Simulation summary

Ga_In in chalcopyrite silver indium selenide (1 in 10) was studied in PBEsol, where its substitution energy E_sub equals -0.13 eV.
the monoclinic Hf₂Ta₃Si₄(010) surface [P2₁/c, no. 14] (10.2 Å film) was studied in v2-sregTM, where its vacuum work function equals 3.79 eV.
Within LDA, Liᵢ⁰ in trigonal Hf₂SeTe₃ [P-3m1, no. 164] (36-atom cell, from the pure elements) (remark: doubtful: it includes the strain energy of another functional's geometry) is found to have a formation enthalpy of -1.56 eV.
Within PET-OMat-S (machine-learned potential), Fe3Pd2 [P4/mmm] is found to have a G_H of 61.39 GPa, a VRH Young's modulus of 162.6 GPa, an elastic constant C11 of 246.0 GPa, an elastic constant C12 of 69.06 GPa, an elastic constant C13 of 136.2 GPa and an elastic constant C33 of 222.2 GPa.
A neutral As-on-S antisite in a sheet of SiAsS (36-atom cell, from the pure elements) was studied in PBEsol, where its formation enthalpy equals 2.05 eV.
Within HSE06, tetragonal Ba₂TiMoO₆ [I4/mmm, no. 139] is found to have a density of states N(E) averaged over approximately E_F ± 0.4 eV of 0.298 states/eV per atom.
Within r2SCAN+D3(BJ), V_Se⁰ (site 7 of 7) in trigonal HfSn₄S₃Se₇ [P3m1, no. 156] (45-atom cell, from the pure elements) is found to have a formation enthalpy of 1.58 eV.
Within HSE06, the tetragonal barium chromate(100) surface [I4₁/amd, no. 141] (7.8 Å film) is found to have an E_vac − E_CBM of 3.66 eV.
hexagonal MgYCu [P-62m, no. 189] was studied in LDA, where its density of states N(E) averaged over approximately E_F ± 0.4 eV equals 0.865 states/eV per atom.
Within r2SCAN, Al_Pt⁰ in hexagonal Ca₂PtAl₃ [P6₃/mmc, no. 194] (36-atom cell) is found to have a mean radial shift ⟨Δr⟩ of the defect's first neighbours (negative if inward) of 0.085 Å and a maximum host-atom displacement of 0.085 Å.
rhombohedral zinc metastannate [R-3c, no. 167] was studied in r2SCAN, where its average volume per atom equals 11.5 Å³ per atom.
V_O⁰ (site 5 of 5) in triclinic AgSe₂O₅ [P-1, no. 2] (32-atom cell, from the pure elements) was studied in rVV10, where its formation enthalpy equals 1.52 eV.
Within HISS, the trigonal SrVZnF₆(11-20) surface [P312, no. 149] (10.8 Å film) is found to have a net spin moment of 0.33 μ_B/atom.
Within r2SCAN, trigonal RbCrSe₂ [P-3m1, no. 164] is found to have a reciprocal of the direction-averaged inverse hole effective mass of 0.708 m_0 and a maximum spin magnetic moment on a single atom of 3.209 Bohr magnetons.
Ba2ScBiO6 [Fm-3m] was studied in DSH, where its calculated width of the largest electronic gap close to E_F equals 4.899 eV and its calculated energy of the lowest unoccupied state relative to the highest occupied state equals 4.899 eV.
Within r2SCAN, rhombohedral SrCuAl₂ [R-3m, no. 166] is found to have a density of states N(E) averaged over approximately E_F ± 0.4 eV of 0.536 states/eV per atom.
The (110) surface of Ti4PtZn [P4/mmm] (8.8 Å film) was studied in r2SCAN, where its surface formation energy equals 2.05 J m⁻².
Within HSE06, the trigonal IrCo₄Ni₃(11-20) surface [P3m1, no. 156] (6.3 Å film) (remark: doubtful: the cells may be in different spin or electronic states, so their differences needn't come from the stated change) is found to have a net spin moment of 1.39 μ_B/atom.
A neutral Si-on-Co antisite (next to 1 Al and 7 Si) in Co3AlSi5 [P-1] (36-atom cell) was studied in PBEsol, where its density of states N(E) averaged over approximately E_F ± 0.4 eV equals 0.356 states/eV per atom.
Within optPBE-vdW, tetragonal Pd₄Pt₄Sn [I4/mmm, no. 139] is found to have an E_form of -0.18 eV atom⁻¹.
Within PBEsol, orthorhombic magnesium sesquicarbide [Pnnm, no. 58] is found to have a calculated band gap of 1.58 eV.
Within HISS+SOC, the (11-20) surface of CsBr3 [R-3m] (9.6 Å film) is found to have an E_vac − E_CBM of 3.95 eV.
Within SevenNet-l3i5 (machine-learned potential), V_Ga⁰ in tetragonal Mn₂FeGa [P4/mmm, no. 123] (32-atom cell, from the pure elements) is found to have a formation enthalpy of 2.44 eV.
Within r2SCAN, the monoclinic InBNP(010) surface [Cm, no. 8] (6.0 Å film) is found to have an E_vac − E_CBM of 3.86 eV.